First-principles data

* orthorhombic Cs2 Hg3 Se4 (Ibam, orthorhombic): r2SCAN+rVV10 ρ 6.81 g/cc, energy above the convex hull of competing phases -36 meV atom⁻¹, atomization energy per atom 2.38 eV per atom [experiment: density = 6.83 g/cm³ (orthorhombic, X-ray density)]
* tetragonal Cr1 Gd2 N2 (I4/mmm, tetragonal): DFT (r2SCAN) ρ 8.26 g/cc, atomization energy per atom 5.53 eV per atom, electronic DOS g(E_F) 0.249 per eV per atom
* monoclinic Ga4 O8 Sn1 (C2/m, monoclinic): DFT (r2SCAN) ρ 5.81 g/cc, energy above the convex hull of competing phases 10 meV atom⁻¹, atomization energy per atom 4.90 eV per atom
* tetragonal Bi4 Pd1 (P4/mmm, tetragonal): r2SCAN+rVV10 ρ 11.03 g/cc, energy above the convex hull of competing phases 57 meV atom⁻¹, atomization energy per atom 3.00 eV per atom, electronic DOS g(E_F) 0.37 per eV per atom
* hexagonal B12 Sc2 Ti3 Y1 (P6/mmm, hexagonal): DFT (r2SCAN) ρ 4.35 g/cc, energy above the convex hull of competing phases 27 meV atom⁻¹, atomization energy per atom 6.50 eV per atom, electronic DOS g(E_F) 0.25 per eV per atom
* GaVO4 (P2/c): DFT (r2SCAN) ρ 3.45 g/cc, energy above the convex hull of competing phases 19 meV atom⁻¹, atomization energy per atom 5.46 eV per atom
* trigonal Al1 Co2 Ge2 (P-3m1, trigonal): DFT (r2SCAN) ρ 7.29 g/cc, energy above the convex hull of competing phases 82 meV atom⁻¹, atomization energy per atom 4.32 eV per atom, electronic DOS g(E_F) 0.34 per eV per atom
* SbAsTe3 (P21/m): r2SCAN+rVV10 ρ 6.28 g/cc, energy above the convex hull of competing phases 14 meV atom⁻¹, atomization energy per atom 2.73 eV per atom
* monoclinic Ag3 Cr3 Fe2 Li4 O16 (Cm, monoclinic): r2SCAN+U ρ 4.69 g/cc
* cubic Co3 Lu2 Ni1 (P4332, cubic): DFT (r2SCAN) ρ 11.09 g/cc, atomization energy per atom 4.83 eV per atom, electronic DOS g(E_F) 0.611 per eV per atom
* orthorhombic Cu1 Lu1 (Pnma, orthorhombic): r2SCAN+rVV10 ρ 10.18 g/cc, energy above the convex hull of competing phases 16 meV atom⁻¹, atomization energy per atom 4.62 eV per atom, electronic DOS g(E_F) 0.65 per eV per atom
* Cu3Au-type PtCu3: DFT (r2SCAN) ρ 12.81 g/cc, energy above the convex hull of competing phases -21 meV atom⁻¹, atomization energy per atom 4.50 eV per atom, electronic DOS g(E_F) 0.39 per eV per atom